Computed values

PBEsol gives La<sub>2</sub>TiGaO<sub>6</sub> (space group P4/mmm) (at 15 GPa) a net magnetization of 0.06 μB per atom.

BLYP predicts that CoRhNiAl<sub>3</sub> (space group P4mm) (on the lattice of IrRhNiAl3) has a net magnetization of 0.09 μB per atom.

LDA gives InFeO<sub>3</sub> (space group P6<sub>3</sub>/mmc) (+1.8% shear strain between [0001] and [11-20]) a net magnetization of 0.50 μB per atom.

PBEsol gives ErGa<sub>2</sub> (space group P6/mmm) (+0.5% biaxial strain in the (10-10) plane) a net magnetization of 0.83 μB per atom.

PBE predicts that rock-salt manganous oxide (space group Fm-3m) (remark: not the ground state) has a net magnetization of 2.45 μB per atom.

vdW-DF-cx gives NiCoPt2 (space group Cmmm) a net magnetization of 0.79 μB per atom.

vdW-DF2 predicts that NaLiMn<sub>2</sub>S<sub>4</sub> (space group Pmm2) (-0.5% biaxial strain in the (001) plane) (remark: not the ground state) has a net magnetization of 0.99 μB per atom.

r2SCAN gives Sr<sub>8</sub>VPt<sub>3</sub>O<sub>16</sub> (space group I-4) a net magnetization of 0.04 μB per atom.

PBE gives Cs<sub>3</sub>CuF<sub>5</sub> (space group P4/mbm) (+3% uniaxial strain along [110], other dimensions held) a net magnetization of 0.11 μB per atom.

LDA predicts that TiNbO<sub>4</sub> (space group I-4m2) (+1.5% uniaxial strain along [100]) has a net magnetization of 0.07 μB per atom.

r2SCAN gives LaPrCl<sub>6</sub> (space group P-6) (+0.8% biaxial strain in the (0001) plane) a net magnetization of 0.25 μB per atom.

optB88-vdW gives HfVO<sub>4</sub> (space group I-4m2) a net magnetization of 0.17 μB per atom.

PBEsol gives La<sub>2</sub>NiTiO<sub>6</sub> (space group P4/mmm) a net magnetization of 0.06 μB per atom.

PBE predicts that Sr3CoFe2O6 (space group P4/mmm) has a net magnetization of 0.71 μB per atom.

PBEsol gives CdNiMn2Sb2 (space group R3m, rhombohedral) (under biaxial strain of -3% in the (10-10) plane, other dimensions fixed) a net magnetization of 1.20 μB per atom.

PBE+rVV10L gives α-manganese monotelluride (-1% biaxial strain in the (0001) plane) a net magnetization of 0.00 μB per atom.